Crystal & Space group & Case & Method & Remark & Effective mass of electrons [mₑ] \\
\hline
h-BN & P63/mmc & +2% biaxial strain in the (0001) plane, other dimensions held & non-SCC DFTB+LJ (tight binding) & - & 0.61 \\
SnBi$_2$Sb$_2$Te$_7$ & P3m1, No. 156 & - & GLLB-SC & - & 0.13 \\
MgAl$_2$ZrO$_6$ & P4/mmm, No. 123 & - & DFT-r2SCAN & doubtful & 0.71 \\
CdZn$_4$Se$_5$ & I$\bar{4}$m2, No. 119 & - & DFT-PBEsol & - & 0.08 \\
K$_6$NbPSe$_8$ & R3, No. 146 & - & DFT-PBEsol & - & 0.48 \\
zirconium(IV) iodide & P$\bar{4}$3m, No. 215 & +1% (001) biaxial strain & DFT (LDA) & doubtful & 1.69 \\
BaCu$_2$O$_2$ & I4$_1$/amd, No. 141 & -3% (100) biaxial strain & mBJ & - & 0.40 \\
K$_6$ZnS$_4$ & P6$_3$mc, No. 186 & - & r²SCAN+D3(BJ) & - & 0.40 \\
K2NaScF6 & P4/mmm & +1.6% biaxial strain in the (110) plane & DFT-PBE & doubtful & 4.71 \\
ZrS2 & P21/c & +1.6% biaxial strain in the (010) plane & GFN1-xTB (tight binding) & doubtful & 3.86 \\
β-copper tetraiodomercurate & - & -2.4% (100) biaxial strain & DFT (LDA) & - & 0.16 \\
Ca$_2$ScNbO$_6$ & P4/mmm, No. 123 & - & DFT-PBE & doubtful & 0.43 \\